Simulation summary

| formula | symmetry | method | remark | heat of formation [eV atom⁻¹] |
|---|---|---|---|---|
| BeAg2SnTeSe3 | P1 | MACE-MPA-0 (machine-learned potential) | - | -0.34 |
| Mg5ZnS2Te4 | Cm | PBEsol | - | -0.90 |
| Ag8SF6 | R-3 | r²SCAN+D4 | - | -0.98 |
| V3Al4 | Immm | WC | doubtful: it includes the strain energy of another functional's geometry | -0.11 |
| AuCu4Pd | F-43m | PET-OMat-S (machine-learned potential) | - | -0.04 |
| K2CdThTe4 | P2/m | MS0 | doubtful: it includes the strain energy of another functional's geometry | -1.02 |
| HfInSe2 | R-3m | LDA | doubtful: it includes the strain energy of another functional's geometry | -0.90 |
| Zr3Rh | Pm-3n | WC | doubtful: it includes the strain energy of another functional's geometry | -0.35 |
| LaSeO | Cmce | PBEsol | - | -2.63 |
| GaTlF6 | R-3 | HSE06 | - | -2.32 |
| ordered GaP0.6Sb0.4 | R3m | optB86b-vdW | doubtful: it includes the strain energy of another functional's geometry | -0.22 |
| HfNbCN | P-6m2 | mBEEF | doubtful: it includes the strain energy of another functional's geometry | -1.11 |
| LaSeO3F | P21/m | r2SCAN | - | -2.54 |
| Zr3RuPd2Al3 | P-62m | r²SCAN-L | doubtful: it includes the strain energy of another functional's geometry | -0.69 |
| RbTlS2 | P-6m2 | r2SCAN | - | -0.73 |
| Zn3SSeTe | Imm2 | r2SCAN | - | -0.76 |